DFT results

compound; symmetry; system; functional; remark; near-Fermi-level density of states (DOS, window half-width ≈ 0.2 eV) [states/eV per atom]
La₂IrGe; -; thin (100)-oriented layer, about 11 Å thick (on the ordered crystal's own axes), with Y for the outermost La; DFT (PBEsol); -; 0.967
monoclinic Cu₂In₂Sb(110); C2/m; 10.5 Å film; DFT-LDA; -; 0.328
Y4PdZn2Al; -; (10-10) film, about 7 Å thick ({211} on the underlying cubic axes), with Sn for the outermost Al; DFT (PBEsol); -; 0.855
hexagonal PtPd(112̄0); P6̄m2; 6.8 Å film; HLE17; doubtful; 1.801
monoclinic MgSc₂Br₆; C2/m; isolated sheet, 3 layers; rVV10; -; 0.682
orthorhombic SrLaSi₃(001); Cmcm; 14.1 Å film; r2SCAN+SOC; -; 0.522
NbRhAl₂; -; thin (110)-oriented layer, about 8 Å thick (on the ordered crystal's own axes), with Cu for the outermost Al; BLYP; -; 0.863
monoclinic Sc₆As₂S(110); C2/m; 14.1 Å film; optPBE-vdW; -; 1.270
tetragonal ScHfP₂(110); I4₁/amd; 9.2 Å film; optB86b-vdW; -; 0.364
rhombohedral TaW₆(101̄0); R3̄; 10.3 Å film; HSE06 hybrid DFT; -; 0.472
monoclinic La₃Co₂Ge₄(010); C2/m; 6.2 Å film; r2SCAN meta-GGA; -; 0.762
B1 yttrium monosulfide(001); -; 16.4 Å film; mBEEF; -; 0.396